Simulation summary

Task: estimate the GGA-PBEsol result for KLaZr2O6 in I-42m (+2.4% biaxial strain in the (001) plane, other dimensions held) (remark: doubtful: two programs disagree under PBEsol).
Answer: strain-induced change in total energy 16.04 meV atom⁻¹